Computed values

rosiaite-type calcium metaantimonate / r2SCAN+U, scaled to measurement / Mn²⁺ luminescence energy from r2SCAN+U 2.48 eV
magnesium orthoborate (Pnnm) / r2SCAN+U, scaled to measurement / Mn²⁺ luminescence energy from r2SCAN+U 1.82 eV
strontium fluoroberyllate (I4₁/amd) / r2SCAN+U, scaled to measurement / Mn²⁺ luminescence energy from r2SCAN+U 2.64 eV
Mg₂GaPN₄ (Pmn2₁) / r2SCAN+U, scaled to measurement / Mn²⁺ luminescence energy from r2SCAN+U 1.91 eV
SrLaCdNbO6 (P21) / r2SCAN+U, scaled to measurement / Mn²⁺ luminescence energy from r2SCAN+U 1.80 eV